YHfPt₄Zn₂ [P6̄m2, no. 187]; r²SCAN; electron-phonon resistivity at 300 K 20.9 μΩ-cm